Calculations on interstitial O in a stack of monoclinic HfO2(010) sandwiched between Pt(111) electrodes (inside the monoclinic HfO2 film, 9.6 Å off the outer plane of electrode atoms at interface no. 2, 9.4×10¹³ defects per square centimeter) with HSE06 (remark: one site in one model; includes a false magnetism of the electrode) yield a charge state at the electrode's Fermi level of -2 e, a number of Bader electrons that the electrode gains from the defect of -0.82, a length of the O atom's shortest bond, to Hf of 2.08 Å and a Bader charge of the O atom of -1.34 e.

With HSE06, we obtain for an oxygen vacancy in an O-excess (1.1 nm⁻²) stack of amorphous SiO2 between Ru(0001) electrodes (2-fold Si-coordinated site in a-SiO2, 6.4 Å from the electrode's outermost plane at interface 2, 10.5×10¹³ cm⁻²) (remark: one site in one model; run without spin) a charge state at the electrode's Fermi level of 0.00 e, a number of Bader electrons that the electrode gains from the defect of 0.00 and a shortest distance across the vacancy, Si-Si of 2.35 Å.

With LAK, we obtain for La on Hf's site in a stack of monoclinic HfO2(010) between TiN(001) electrodes (10.6 Å from the electrode's outer plane at interface 1, in the monoclinic HfO2, at a site bonded to 7 O, 9.4×10¹³ per cm²) (remark: one site in one model) a charge state at the electrode's Fermi level of -1 e, a number of Bader electrons that the electrode gains from the defect of -0.45 and a Bader charge of the La atom of 2.16 e.

Calculations on the hydrogen interstitial in an orthorhombic Hf0.5Zr0.5O2 capacitor with W(001) electrodes (8.1 Å from the electrode's outer plane at interface 1, in the orthorhombic Hf0.5Zr0.5O2, 7.5×10¹³ per cm²) with HSE06 (remark: one site in one model) yield a charge state at the electrode's Fermi level of -1 e, a number of Bader electrons that the electrode gains from the defect of -0.23, a length of the H atom's shortest bond, to Zr of 2.01 Å and a Bader charge of the H atom of -0.54 e.

Calculations on O vacancy in amorphous HfO2 stack with W(110) electrodes (2-fold Hf-coordinated site in a-HfO2, 9.6 Å from the electrode's outermost plane at interface 1, 8.8×10¹³ cm⁻²) with HSE06 (remark: one site in one model; only metastable here) yield a charge state at the electrode's Fermi level of 0.00 e, a number of Bader electrons that the electrode gains from the defect of 0.01 and a shortest distance across the vacancy, Hf-Hf of 3.30 Å.

With HSE06, we obtain for interstitial H in a stack of monoclinic HfO2(010) between Mo(110) electrodes (10.2 Å from the electrode's outer plane at interface 1, in the monoclinic HfO2, 9.4×10¹³ per cm²) (remark: one site in one model) a charge state at the electrode's Fermi level of -1 e, a number of Bader electrons that the electrode gains from the defect of -0.26, a length of the H atom's shortest bond, to Hf of 1.97 Å and a Bader charge of the H atom of -0.53 e.

Calculations on Al on Zr's site in a stack of amorphous ZrO2 between TiN(001) electrodes with 5.2 more O per nm² (8.4 Å from the electrode's outer plane at interface 1, in the amorphous ZrO2, at a site bonded to 6 O, 8.6×10¹³ per cm²) with LAK (remark: one site in one model) yield a charge state at the electrode's Fermi level of -1 e, a number of Bader electrons that the electrode gains from the defect of -0.35 and a Bader charge of the Al atom of 2.58 e.

Calculations on interstitial O in a stack of amorphous SiO2 between W(110) electrodes with 1.8 more O per nm² (interface 2, 8.6 Å from the electrode's outermost plane, within the amorphous SiO2, 8.8×10¹³ per cm²) with LAK (remark: one site in one model) yield a charge state at the electrode's Fermi level of -1 e.